Simulation summary

A two-dimensional crystal of Hf2Zr2S4TeSe3 was studied in PET-MAD-S 1.6 (machine-learned potential), where its mixing energy relative to isostructural HfZrS2Se2 and HfZrS2Te2 sheets equals -0.798 meV atom⁻¹.